| Compound | Space group | Case | Functional | Remark | Calculated energy band gap [eV] |
|---|---|---|---|---|---|
| Ti$_6$Ge$_2$Pt | P-62m | - | HISS | - | 0.00 |
| Zr$_2$MoGe$_2$ | P4/mbm | (100) face, 10.2 Å film | hybrid DFT (HSE06) | - | 0.00 |
| CaSnO$_3$ (calcium stannate) | - | film with its surfaces parallel to the (110) planes, about 12 Å thick (on the ordered crystal's own axes), with Ba for the outermost Ca | hybrid DFT (HSE06) | doubtful: the cells may differ in a second way, such as a distortion that only some of them made, so their differences needn't come from the stated change | 3.49 |
| Cu2SiSe3 | Cc | - | hybrid DFT (HSE06) | - | 1.52 |